Crystal  Space group  Method  Remark  Result
Tl$_2$TcI$_2$Br$_4$  C2/m, no. 12  HSE  -  calculated minimum vertical gap between the valence and conduction bands 2.12 eV
Ba5Ho8Mn4O21  I4/m  HSE  4f levels left out  calculated minimum vertical gap between the valence and conduction bands 3.34 eV
Tl$_2$GaVCl$_6$  P$\bar{1}$, no. 2  HSE  -  calculated minimum vertical gap between the valence and conduction bands 2.07 eV; calculated band-gap energy (incl. SOC) 2.06 eV
Li$_2$PbTcCl$_8$  P$\bar{1}$, no. 2  HSE  -  calculated minimum vertical gap between the valence and conduction bands 2.67 eV